We ran RPBE//r2SCAN+rVV10 on the reaction Mn* + 2 Cl* + 2 NH3(g) → Mn vacancy + Mn(NH2)2(g) + 2 HCl(g) at a top Mn atom (originally bonded to 5 Cl) on MnCl₂ surface with (101̄4) orientation (simulation cell with a 1.58 nm² cross-section parallel to the surface) (remark: r2SCAN+rVV10 missed its lab check on which materials etch) and found that its overall reaction energy per atom removed is 3.66 eV.

We ran ωB97M-V//r2SCAN+rVV10 on the reaction Li* + F* + NH3(g) → Li vacancy + Li(NH2)(g) + HF(g) at a top Li atom (originally bonded to 5 F) on LiF(100) (1.18 nm² cell) (remark: r2SCAN+rVV10 missed its lab check on which materials etch) and found that its overall reaction energy per atom removed is 5.69 eV.

When the reaction Y* + 3 F* + HNMe2(g) → Y vacancy + YF2(NMe2)(g) + HF(g) at a top Y atom (originally bonded to 3 O and 3 F) on fluorinated (111) surface of cubic bixbyite Y₂O₃, 3.1 F atoms/nm² (simulation cell with a 1.94 nm² cross-section parallel to the surface) is calculated with rev-vdW-DF2//r2SCAN+rVV10 (remark: r2SCAN+rVV10 missed its lab check on which materials etch), the overall reaction energy per atom removed is 9.20 eV.

When the reaction La* + 3 Cl* + PEt3(g) → La vacancy + LaCl3(PEt3)(g) at a top La atom (originally bonded to 8 Cl) on LaCl₃ surface with (101̄0) orientation (simulation cell with a 1.96 nm² cross-section parallel to the surface) is calculated with r2SCAN+rVV10 (remark: not checked against measurements), the overall reaction energy per atom removed is 3.57 eV.